{"formula": "single W adatom on Ag(111) with both in-plane lattice constants reduced by 1.5%", "xc": "r2SCAN+rVV10", "minimum adatom–Ag distance at the TS of the lowest-barrier hop [angstrom]": 2.70, "saddle-point height over the outermost atom of the clean surface, lowest-energy hopping path [angstrom]": 2.13, "Bader charge at the saddle point of the lowest-barrier hop [e]": 0.24, "Hirshfeld spin moment (absolute value) of the diffusing adatom at the top of the lowest hopping barrier [μ_B]": 4.38}
{"formula": "bilayer of SnSSe (S-Sn-Se from the bottom) on PtSe2 in AbC AcB stacking", "case": "stacking written from the bottom layer up, anion sites capitalized, lattice mismatch fully accommodated by strain", "xc": "HSE06 on r2SCAN+rVV10 geometries", "remark": "not checked against measurements", "VBM at Γ relative to the vacuum level above [eV]": -5.732, "proportion of the valence-band-edge state localised in layer 1 from the bottom [%]": 100, "proportion of the valence-band-edge state localised in layer 2 from the bottom [%]": 0.00, "conduction band minimum at M relative to the top vacuum level [eV]": -4.871, "share of the CBM partial charge density in layer 1 from the bottom [%]": 2, "share of the CBM partial charge density in layer 2 from the bottom [%]": 98}
{"formula": "chlorine-terminated m-HfO2(-111) with a Cl surface density of 9.2 nm⁻²", "case": "reaction Hf* + 4 Cl* + CH3COOH(g) → Hf vacancy + HfCl3(CH3COO)(g) + HCl(g) at a top Hf atom (originally bonded to 4 O and 3 Cl), periodic surface cell, 1.31 nm² in area", "xc": "HSE06-D3(BJ)//r2SCAN+rVV10", "remark": "r2SCAN+rVV10 missed its lab check on which materials etch; includes the strain of a crowded layer; may include a rearrangement of the surface", "overall reaction energy per atom removed [eV]": 1.90}
{"formula": "added carbon atom in amorphous Ta75Si25", "case": "in one cell, at the highest saddle of the easiest endless path, with nearby atoms Si 2.02, Ta 2.05, Ta 2.06, Ta 2.13, Ta 2.45 Å away, without zero-point energy", "xc": "PBEsol on rescaled r2SCAN geometries", "remark": "not checked against measurements; for H in metallic glasses such barriers are mostly above the measured ones; a learned potential made the glass", "activation energy of permeation per atom, from diamond [eV]": 0.73, "diffusion energy barrier [eV]": 2.50}
{"formula": "Al-on-Zr substitutional defect near the amorphous ZrO2/amorphous Al2O3 heterointerface", "case": "0.7 Å from interface 1 in a-ZrO2, coordinated by 7 O", "xc": "hybrid DFT (HSE06)", "remark": "one site in one model; shallow levels aren't counted; includes a wider rearrangement of the stack", "q(E_F = E_VBM), a-ZrO2 [e]": 1, "stable charge state at the CBM of amorphous ZrO2 [e]": -1}
{"formula": "polar orthorhombic (Pca21) HfO2 with Ba on 6.25% of the cation sites and Nb on 12.5% of the cation sites", "case": "stress-free, one quasi-random Hf26Nb4Ba2O64 cell, uniform polarization reversal with oxygen crossing the cation planes, through Pbcm", "xc": "DFT (r2SCAN)", "remark": "not checked against measurements", "activation barrier for ferroelectric switching [meV per formula unit]": 102.2, "end-point energy difference of the switching path (final minus initial) at fixed dopant arrangement [meV per formula unit]": 1.9, "half the switched polarization along c [μC cm⁻²]": 66.9}
{"formula": "cubic ScAl", "sg": "Pm-3m, No. 221", "case": "freestanding 0.72 nm (110) film, 3-atomic-layer film with current flowing along [001] at 300 K", "xc": "DFT (r2SCAN)", "remark": "not checked against measurements", "ballistic conductance per unit width for a Fermi level shift of -0.2 eV [G₀/nm]": 6.08, "ballistic conductance per unit width for a Fermi level shift of -0.1 eV [G₀/nm]": 6.18, "ballistic conductance per unit width for a Fermi level shift of +0.1 eV [G₀/nm]": 5.61, "ballistic conductance per unit width for a Fermi level shift of +0.2 eV [G₀/nm]": 4.29}
{"formula": "H-covered Si0.5Ge0.5(100) surface (2×1, 1 H on each dimer atom)", "case": "etch step (*GeH)(*Si)2SiH + Cl2(g) → (*Si)2SiHCl + *GeHCl (Cl2 breaking the Si-Ge dimer bond), initial d(Si–H) = 1.49 Å, d(Si–Si) = 2.35 and 2.36 Å, d(Si–Ge) = 2.46 Å at the reacting Si, 2.46 Å bond cleaved, 1.22 nm² supercell", "xc": "r2SCAN+rVV10", "remark": "one random arrangement of the alloy; the molecule's second half may instead land elsewhere or escape", "change in outward dipole moment per cell from the initial surface to the adsorbed products [e Å]": -0.27}
{"formula": "hydroxylated bixbyite In2O3(111), with 3.4 bridging OH per nm²", "case": "reaction O-InMe(dmp)* + H2O → O-In(OH)(dmp)* + CH4 (co-reactant's ligand exchange; following O-H* + InMe2(dmp) → O-InMe(dmp)* + CH4; the grafted In is bonded to one O and one OH of the surface; dmp = 3-dimethylaminopropyl), 1.78 nm² cell", "xc": "RPBE//r2SCAN+rVV10", "remark": "not checked against measurements", "energy of adsorption before reaction, with negative values for bound states [eV]": -0.49, "reaction energy ΔE, separated reactants → separated products [eV]": -0.80, "energy of the separated products relative to the separated reactants, at the best site found [eV]": -0.92, "reaction energy ΔE, separated reactants → adsorbed products (before desorption) [eV]": -0.67, "energy needed to release the adsorbed product into the gas phase [eV]": -0.13}
{"formula": "(2×1)-reconstructed Si(100) surface with one Si–OH and one Si–H per dimer, all Si–OH on the same side of the row", "case": "Cl atom (bonded to In; one of 3 alike) of intact adsorbed InCl3, adsorbed at a surface density of 0.85 × 10¹⁴ per cm²", "xc": "HSE06 ΔSCF on r2SCAN+rVV10 geometries", "remark": "not checked against measurements; the surface is metastable, as it has a lower form; less sure, as electrons probably drifted into a level that the hole pulls down", "chemical shift ΔE_b of the chlorine 2p3/2 binding energy relative to chlorine bonded to indium in InCl3 vapour [eV]": -2.19}
{"formula": "the gas-phase silylation MoI4 + SiH2Cl2 → Mo(SiHCl2)I3 + HI", "xc": "ωB97X-D3(BJ)", "length of the first reactant's molybdenum–iodine bond undergoing reaction [angstrom]": 2.53, "Mo-I Mayer BO (reacting bond, reactant 1)": 1.28, "Hirshfeld charge of Mo in the first reactant [e]": 0.34, "r(H-Si) for the reacting bond of reactant 2 [angstrom]": 1.47, "Mayer's bond order for the reacting hydrogen-silicon bond in the second-listed reactant": 0.94}
{"formula": "amorphous SiO2 with a surface OH concentration of 4.1 × 10¹⁴ cm⁻²", "case": "etch step (*O)SiF3 + HF(g) + MeOH(g) → *OH + CH3OH(g) + SiF4(g) (HF breaking the last Si-O back bond, with MeOH as the proton's relay; once the site has reacted with 2 HF), four-coordinate Si site, Si-F = 1.56/1.57/1.57 Å and Si-O = 1.60 Å in the initial state, 1.60 Å bond dissociates, 1.45 nm² periodic cell", "xc": "r2SCAN+rVV10", "remark": "not checked against measurements; a better way to the gas may need less; one patch of a glass that a learned potential made; one site of one small amorphous model; the surface is metastable, as it has a lower form", "E(both gaseous products desorbed) − E(both adsorbed) [eV]": 1.17}
{"formula": "amorphous GeSe2 network", "case": "reaction Ge-Se + H2S → Ge-SH + H-Se of one molecule with one Ge-Se bond, for one representative 2.39 Å Ge–Se bond, attacked Ge coordinated by 4 Se, leaving Se by 2 Ge, Ge–Se–Ge angle 80°", "xc": "r2SCAN on r2SCAN+rVV10 geometries", "remark": "the same calculation in r2SCAN+rVV10 missed its lab check on reaction energies; a learned potential made the glass", "reaction energy ΔE referenced to the isolated molecule and the bare glass, negative if favorable [eV]": 0.73}
{"formula": "zircon-type ZrSiO4", "case": "vacancy–phosphorus complex (Vac_{Si}–P_{Si}), charge -3, Cs symmetry, atom: the defect's P, with 4 O as neighbours", "xc": "DFT (r2SCAN)", "largest principal self-force constant with all other atoms frozen [eV/Å²]": 74.3, "second-largest eigenvalue of the single-atom Hessian (all other atoms frozen) [eV/Å²]": 60.6, "on-site IFC (softest axis, other atoms fixed) [eV/Å²]": 54.9}
{"formula": "theta-Al2O3", "sg": "C2/m", "case": "Ga on Al's site next to Mg on Al's site, charge 0, spin 1/2, on the Al site with 4 O at a mean 1.77 Å and the Al site with 6 O at a mean 1.93 Å, about C1 symmetry, nucleus: O with 2 Al at 1.72 to 1.73 Å and 1 Mg at 1.96 Å, 2.87 Å from the atom with the most spin", "xc": "PBEsol on HSE06 geometries", "remark": "HSE06, which gave the structure, may spread the hole too far", "isotropic hyperfine parameter a for ¹⁷O [MHz]": -4.25, "¹⁷O anisotropic hfi parameter (A∥ − a)/2 [MHz]": -10.3, "¹⁷O nuclear quadrupole coupling e²Qq/h [MHz]": 2.05, "net spin within the atom's Voronoi cell [electrons]": 0.066}
{"formula": "CH3OH* → CH2OH* + H* on Ir(211) at a MeCp precoverage of 1.6 nm⁻²", "case": "slab area 1.82 × 10⁻¹⁴ cm² per cell", "xc": "harmonic transition-state theory on optB88-vdW//rev-vdW-DF2", "remark": "the same calculation in rev-vdW-DF2 missed its lab check on clean surfaces' barriers", "log10 of the forward rate constant in s⁻¹ at 200 °C": 6.3, "log10 of the forward rate constant in s⁻¹ at 300 °C": 7.3, "log10 of the forward rate constant in s⁻¹ at 400 °C": 8.1, "log10 of the backward rate constant in site⁻¹ s⁻¹ at 300 °C and unit coverages": 2.0}